Task: estimate the PET-MAD-S 1.6+D3(BJ) (machine-learned potential) result for SiGeS4 [P21, No. 4].
Answer: atomic volume 23.7 Å³ per atom

Task: estimate the DFT (PBEsol) result for a (11-20) film of HfZrBiSb (about 10 Å thick).
Answer: N(E) within ~0.2 eV of E_F 0.679 states/eV per atom

Q: What does GAM give for a neutral I vacancy (next to 1 Ge and 2 Sr) in a sheet of SrGe2I6 (27-atom cell) (remark: doubtful)?
A: The ionisation energy is 4.62 eV.

Q: What does DFT (PBEsol) give for Al2B2P3As (11-20) [P3m1, No. 156] (8.8 Å film)?
A: The electron affinity χ is 4.33 eV.